DFT results

- arsenic anhydride [Pnna]: r2SCAN D_calc 3.92 g/cm^3, energy above the convex hull of competing phases 29 meV atom⁻¹, cohesive energy E_c 3.98 eV per atom [experimental value: As2O5 (P212121): cohesive energy 4.32 eV per atom; As2O5 (amorphous): density 4.32 g/cm³ (298 K)]
- FeGe2 [Pmmm]: r2SCAN magnetic moment 0.59 μ_B/atom
- KGaSe2 [C2/c]: r2SCAN+rVV10 V/N 29.1 Å³/atom
- K2ZnSb2Te5 [P2_1/m]: HSEsol ΔE_f -0.55 eV per atom
- silver aluminum sulfide (Ag5AlS4) [P2_1]: r2SCAN+rVV10 V/N 19.7 Å³/atom
- Mn-Co-Ni compound Mn4Co3Ni [P4/mmm], (001)-oriented surface: r2SCAN surface energy σ 1.75 J m-2
- zirconium tungsten oxide (ZrWO5) [Pnma]: r2SCAN+rVV10 V/N 19.3 Å³/atom
- CuAlSeS [Pna2_1], light: 405, lifetime: 1, gap: HSE06, bands: semilocal: a photovoltaic cell's simulation (drift-diffusion, with HSE06's gap and AMSET on r2SCAN's bands) η_PV (405 nm laser illumination) 61.3 %, open-circuit voltage under 405 nm laser illumination 2.31 V, short-circuit current per unit incident power under 405 nm laser illumination 307 mA/W, FF (laser, λ = 405 nm) 86 %